Calculated properties

At the r²SCAN level, tetragonal Zr2Ni2In (space group P4/mbm) shows a volume of 17.1 Å³ per atom.
At the AMSET without the carriers' screening of phonons (r²SCAN's bands fitted to HSE06's, with spin-orbit coupling) level, α-magnesium pyrovanadate shows a share of polar phonons in the pure crystal's scattering of electrons at 900 K of 96 %, a ratio of the best axis's peak power factor with electrons at 900 K by AMSET to the worst axis's at that doping of 1.7, a peak power factor with electrons at 900 K by AMSET along the best axis of 0.2 μW/(cm K²), a conductivity with 10¹⁹ electrons per cm³ at 900 K by AMSET of 0.00 S/cm and a mobility with 10¹⁹ electrons per cm³ at 900 K by AMSET of 0.0 cm²/(V s).
At the HSEsol level, Mg5Te4Se (space group I-4m2) shows a computed band gap of 3.03 eV.
According to r²SCAN with independent particles and HSE06's gap, at 589 nm, zircon-type ScPO4 (space group I41/amd) has a birefringence at 589 nm, if that lies below the direct gap of 0.101 and a refractive index at 589 nm, if that lies below the direct gap of 1.83.